When Tl$_2$SCl$_6$ (space group Fm$\bar{3}$m) is calculated with vdW-DF-C09, the mean atomic volume is 23.7 Å3/atom.